Simulation summary

* monoclinic BiNSr₂Zn (space group P2₁/m): PBEsol shear modulus (Hill average) 28.41 GPa, Young's modulus (Hill average) 70.63 GPa, Poisson's ratio (Hill average) 0.243, longitudinal speed of sound in a polycrystal 3.696 km/s, transverse speed of sound in a polycrystal 2.153 km/s, elastic Debye temperature 242.8 K
* tetragonal CuKNa₄O₂Se (space group P4/mmm), +3% [001] uniaxial strain, lateral dimensions fixed: N12 (remark: without LO-TO splitting) highest zone-center phonon frequency 619 cm⁻¹
* monoclinic BaO₃PtSr (space group C2/m): BLYP (remark: doubtful: it includes the strain energy of another functional's geometry) formation energy -2.3 eV per atom
* KRb3Sr4BiAs3 (space group I4mm): rev-vdW-DF2 (remark: doubtful: it includes the strain energy of another functional's geometry) energy of mixing from KRb3Sr4Bi4 and KRb3Sr4As4 in the I4mm structure 8.938 meV/atom
* monoclinic Cd₂Cl₈PdRb₂ (space group C2/m): r2SCAN (remark: doubtful) hole mass (harmonic mean over directions) 4.007 m_e
* HfZn3 (space group Pm-3m): PBEsol elastic constant C44 81.93 GPa, Drude plasma energy (mean over directions) 5.299 eV, resistivity times mean free path, ρλ (mean over directions) 9.873 10⁻¹⁶ Ω m², Poisson's ratio (Hill average) 0.311, longitudinal speed of sound in a polycrystal 4.267 km/s, transverse speed of sound in a polycrystal 2.237 km/s
* orthorhombic ordered Hf₀.₇₅Ti₀.₂₅N (space group Pmm2): rev-vdW-DF2 (remark: doubtful: it includes the strain energy of another functional's geometry) formation energy -2.0 eV per atom
* MgCd2Pd3Zn2 (space group Immm): r2SCAN volume 16 Å³ per atom
* cubic Ga₂O₄Sr (space group Fd3̄m), lattice fixed to that of SrSc₂O₄: HSE06 theoretical smallest direct gap 3.190 eV
* Ti2Ta2Mo (space group P-1): HSE06 theoretical band gap 0.0 eV
* tetragonal AgNaS (space group P4/nmm): mBEEF (remark: doubtful: the cell isn't fully relaxed) formation energy -0.7 eV per atom
* ZrAgAl (space group I4mm): PBEsol (remark: without LO-TO splitting) highest zone-center phonon frequency 280 cm⁻¹
* trigonal C₂HfN₂V₃ (space group P3m1): PBEsol bulk modulus 288 GPa
* La2PdZnAs2O2 (space group P-4m2): PBEsol volume 18 Å³ per atom
* cubic ordered Sr₀.₂₅Ca₀.₇₅F₂ (space group Pm3̄m): DD-PBE0 theoretical band gap 12.4 eV
* orthorhombic AgInZnZr (space group Cmm2): SOGGA density of states within about 0.4 eV of the Fermi level 0.456 states/eV per atom